At the DFT-r2SCAN level, La2Al2Br (P6_3/mmc) shows a phonon-limited resistivity at 300 K along the best direction in r2SCAN of 22.93 μΩ cm, a ratio of the highest to the lowest resistivity by direction in r2SCAN of 5.54, a phonon-limited resistivity at 77 K by Ziman's formula in r2SCAN of 5.79 μΩ cm, a rise of the phonon-limited resistivity with temperature at 300 K in r2SCAN of 0.36 % per K, a Drude lifetime of the electrons at 300 K in r2SCAN of 17.1 fs and a plasma energy in r2SCAN of 3.01 eV.

According to DFT-r2SCAN, CdReCO6 (P-1) has a density of 4.36 g/cm³ and a cohesive energy of 5.23 eV/atom.